* ScTiGa4 in I-4m2, (001) surface: r2SCAN surface energy 1.06 J/m²
* Cd13TeS12 in R-3, (10-11) surface: r2SCAN+rVV10 surface energy 0.61 J/m²
* rhombohedral PbBi₂S₄(0001) in R-3m, #166: r2SCAN surface energy 0.03 J/m²
* Fe3Co in P4/mmm, (101) surface: r2SCAN surface energy 2.82 J/m²
* trigonal Sr₃AlHfTaO₉(01-11) in P3c1, #158: r2SCAN surface energy 1.37 J/m²
* RhZnSb in F-43m, (111) surface: r2SCAN+rVV10 surface energy 1.10 J/m²
* rhombohedral rubidium metaborate(0001) in R-3c, #167: r2SCAN surface energy 0.28 J/m²
* Rb2BeZnP2 in Pmma, (110) surface: r2SCAN surface energy 0.43 J/m²
* tetragonal Ti₂Fe₄GeSi(103) in P4/mmm, #123, no spin: PBEsol surface energy 3.38 J/m²
* Mg2HfSn2Se8 in C2/m, (11-2) surface: r2SCAN+rVV10 surface energy 0.51 J/m²
* monoclinic NbTeCl(401) in C2/m, #12: r2SCAN+D4 surface energy 0.23 J/m²
* tetragonal TaNb(211) in P4₂/mmc, #131: r2SCAN surface energy 2.44 J/m²